| compound | space group | case | theory | remark | ²⁷Al Fermi contact coupling A_iso [MHz] | axial part b of the aluminum-27 hyperfine interaction (A∥ = A_iso + 2b) [MHz] |
|---|---|---|---|---|---|---|
| wurtzite AlN | P63mc | B on Al's site next to S on N's site, charge 0, spin 1/2, about Cs symmetry, nucleus: Al with 4 N at 1.86 to 1.90 Å, 4.81 Å from the atom with the most spin, mean of 2 alike | DFT-HSE06 | this charge is never the stable one; the isotropic part lacks core polarization | 20.2 | 0.83 |
| θ-Al₂O₃ | C2/m, No. 12 | silicon–silicon defect pair (Si_Al–Si_Al), charge +1, spin 1/2, on the Al site with 4 O at a mean 1.77 Å and the Al site with 4 O at a mean 1.77 Å, about Cs symmetry, nucleus: Al with 6 O at 1.85 to 1.99 Å, 3.28 Å from the atom with the most spin, mean of 2 alike | PBEsol on HSE06 geometries | this charge is never the stable one; the isotropic part lacks core polarization | 39.6 | 1.68 |
| monoclinic ZrO₂ | P2₁/c, No. 14 | lanthanum–aluminum defect pair (La_Zr–Al_Zr), charge -1, spin 1/2, about C1 symmetry, nucleus: Al with 6 O at 1.86 to 2.16 Å, part of the defect, 1.88 Å from the atom with the most spin | r2SCAN on HSE06 geometries | this charge is never the stable one; the isotropic part lacks core polarization | -12.6 | 0.77 |
| beta-Ga2O3 | C2/m | Al on Ga's site next to Zn on Ga's site, charge +1, spin 1, on the Ga site with 4 O at a mean 1.84 Å and the Ga site with 6 O at a mean 2.00 Å, about C1 symmetry, nucleus: Al with 6 O at 1.87 to 1.99 Å, part of the defect, 1.97 Å from the atom with the most spin | DFT-HSE06 | the isotropic part lacks core polarization | -8.18 | 0.50 |
| alpha-quartz SiO₂ | - | sodium–aluminum defect pair (Naᵢ–Al_Si), charge +1, spin 1/2, about C1 symmetry, nucleus: Al with 4 O at 1.68 to 1.81 Å, part of the defect, 1.81 Å from the atom with the most spin | PBEsol on HSE06 geometries | HSE06, which gave the structure, may spread the hole too far; the isotropic part lacks core polarization | -20.5 | 0.38 |
| ordered Hf₀.₅Zr₀.₅O₂ | Pc, No. 7 | tantalum–aluminum defect pair (Ta_Hf–Al_Zr), polar orthorhombic phase, Hf and Zr in alternate (001) planes, charge -1, spin 1/2, about C1 symmetry, nucleus: Al with 5 O at 1.82 to 2.06 Å, part of the defect, 3.86 Å from the atom with the most spin | PBEsol on HSE06 geometries | the isotropic part lacks core polarization | 0.03 | 0.26 |
| rutile GeO₂ | - | nitrogen–aluminum defect pair (N_O–Al_Ge), charge +1, spin 1/2, about C1 symmetry, nucleus: Al with 5 O at 1.76 to 1.97 Å and 1 N at 1.89 Å, part of the defect, 1.89 Å from the atom with the most spin | DFT-HSE06 | this charge is never the stable one; the isotropic part lacks core polarization | -14.1 | 1.90 |